formula; case; method; remark; net spin within the atom's Voronoi cell [electrons]
c-silicon; V_Si–Sn_Si, charge -1, spin 1/2, about C2h symmetry, nucleus: Si with 4 Si at 2.36 to 2.39 Å, 3.93 Å from the atom with the most spin, mean of 4 alike; PBEsol on HSE06 geometries; sensitive to the k-mesh; 0.010